* bare Si(111), with adatoms and rest atoms (2×2), surface Si atom (bonded to 3 Si, and to C of the adsorbate; 0.2 Å above the adsorbate-free surface's top heavy atom) beside intact adsorbed aniline, surface coverage 0.65 nm⁻²: PBEsol ΔSCF on r2SCAN+rVV10 geometries (remark: the real surface's full reconstruction is left out) binding energy Eb of the silicon 2p3/2 level with respect to the vacuum level of the surface without adsorbates (calibrated to one measured line) 104.57 eV, binding energy offset of the silicon 2p3/2 photoemission peak from the substrate's own peak 0.35 eV
* HF-mediated cleavage of the Si–N bond in the Si-rich SiN_x cluster Si(SiH3)3–NHSiH3 in aqueous solution, 3 added explicit waters, c(etchant) = 1 mol/L, along the associative path: LC-ωPBE-D3(BJ)/SMD//B3LYP-D4 (remark: this method missed its lab check; the change with temperature is unreliable; ωB97M-V's Si-N barriers are far below those from measured etch rates) base-10 logarithm of the per-bond Eyring rate in s⁻¹ at 80 °C and an etchant concentration of 1 mol L⁻¹ 2.7
* elementary step HCOOH* ⟶ HCOO* + H* on a Ru(10-15) surface precovered with 4-isopropyltoluene at 0.6 nm⁻², 1.69 nm² cell, cymene: p-cymene: optB88-vdW//rev-vdW-DF2 (remark: the same calculation in rev-vdW-DF2 missed its lab check on clean surfaces' barriers; the search may have missed a lower arrangement of the layer) reverse barrier referenced to the products adsorbed separately 1.99 eV
* amorphous HfO2 on amorphous Al2O3, O vacancy with added H (charge +3; 1.2 Å into the amorphous HfO2 from the interface; nearest its centre are H at 0.0 Å, O at 1.0 Å and O at 1.8 Å) in a stack: PBEsol on HSE06 geometries (remark: atoms' shifts narrowly missed their lab check; one small model of the interface; includes a wider rearrangement of the stack; atoms move off their sites; the passivant doesn't stay bonded at the defect) change in initial-state O 1s binding energy caused by the defect at one atom 1.0 Å from its centre 1.05 eV, change in initial-state O 1s binding energy caused by the defect at one atom 1.8 Å from its centre 0.25 eV, change in initial-state Al 2p binding energy caused by the defect at one atom 2.2 Å from its centre 0.73 eV, change in initial-state O 1s binding energy caused by the defect at one atom 2.3 Å from its centre 0.35 eV, change in initial-state O 1s binding energy caused by the defect at one atom 2.6 Å from its centre 0.76 eV, change in initial-state Hf 4f binding energy caused by the defect at one atom 2.6 Å from its centre 0.56 eV
* oxo-transfer reaction Pt(CH2CHCH2)2 + N2O → PtO(CH2CHCH2)2 + N2 in the gas phase: ωB97M-V//ωB97X-D3(BJ) (remark: this method missed its lab check on transition metals' reaction enthalpies; a species has a lower, rearranged form) ΔrH(298 K) 15.2 kJ/mol, ΔrG(100 °C, 1 bar) 7.9 kJ/mol, ΔrG(200 °C, 1 bar) 6.4 kJ/mol, ΔrG(300 °C, 1 bar) 4.9 kJ/mol, ΔrG(400 °C, 1 bar) 3.5 kJ/mol
* wurtzite-type ZnO(0001) layer contacted on both sides by grounded NiAl(110) electrodes, 8-cation-layer film, NiAl electrodes (CsCl structure) strained to the film's lattice, monodomain, sharp interfaces: r2SCAN+rVV10 (remark: not checked against measurements) relative change in out-of-plane lattice spacing from bulk to film center at the same in-plane lattice 0.3 %, bulk value of the average out-of-plane cation–anion polar shift 0.63 Å
* α-cristobalite SiO2(101) with 4.9 Si-H per nm², O atom (bonded to O and Si of the surface) of adsorbed atomic O, coverage 0.61 per nm²: r2SCAN ΔSCF on r2SCAN+rVV10 geometries (remark: its lab check passed, but had no case like this; at best metastable, as a reacted form is lower; a bond of the surface opens; less sure, as electrons probably drifted into a level that the hole pulls down) binding energy Eb of the oxygen 1s level with respect to the vacuum level of the surface without adsorbates (calibrated to one measured line) 538.76 eV, binding energy offset of the oxygen 1s photoemission peak from the substrate's own peak 1.03 eV, O 1s final-state shift vs. the substrate line -0.47 eV
* amorphous InZnO_x (In/Zn = 1/1), 17 O atoms (those within 4 Å of the defect) at an O vacancy with one H 2.3 Å away (charge -1; as H on metal; the missing O was bonded to 1 In and 3 Zn; the metals nearest to the vacant site are In at 1.5 Å, Zn at 1.7 Å, Zn at 1.9 Å, Zn at 2.4 Å and Zn at 3.4 Å): r2SCAN (remark: not checked against measurements; a learned potential made the glass; it may ionize in a larger cell; metals trap two of the electrons, and in HSE06 such forms are almost never as stable as charge +1; without the cell's charged background, about 0.2 eV higher per unit of positive charge) average defect-induced change in the initial-state O 1s binding energy of the same atoms 0.08 eV